DFT results

formula; symmetry; case; method; result
SrCaGe; Pnma; -; hybrid DFT (HSE06); magnetization M 0.00 Bohr magnetons per atom
Ag2HgSnTeSe3; Cm; neutral Ag vacancy; r²SCAN+rVV10; vacancy-induced change in total magnetic moment 0.00 Bohr magnetons
Li₂InAlTe₄; I4̄; -; r²SCAN+rVV10; "ρ_calc 4.43 g/cc; energy relative to competing phases -1 meV/atom; cohesive energy (E_coh) 3.23 eV per atom"
CuMgInTe3; Cm; -; DD-RSH-CAM with spin-orbit coupling; calculated smallest vertical gap relative to the band gap Eg, both from DD-RSH-CAM 0.00 eV
Ba₂₄CuSn₇O₄₀; I4̄; -; DFT (r2SCAN); ΔHf -2.49 eV per atom
Sm₅TlGa₂ (112) surface; I4/mcm; -; DFT (r2SCAN); electron work function 2.82 eV
CeNiIn; P6̄2m; -; DFT (r2SCAN); calculated VBM–CBM gap 0.00 eV
LiY3Te4; I4/mmm; -; r²SCAN+rVV10; ΔHf -1.55 eV per atom